According to optB88-vdW, trigonal ScInN2 in No. 156 has a lowest zone-center optical phonon frequency (negative if imaginary) of 114.9 cm⁻¹.
According to LDA, zincite (ZnO) (+3% [11-20]/[0001] shear strain) has a lowest zone-center optical phonon frequency (negative if imaginary) of 94.29 cm⁻¹.